Calculations on Li2PdO2 (Immm) (uniaxial ε_[010] = -2.25%, ε_⊥ = 0) with PBEsol yield a static k value of 12.0.
Calculations on TlScS2 (P63/mmc) (ε_biax = +2% in the (0001) plane, all other strains zero) with PBEsol yield a static k value of 30.7.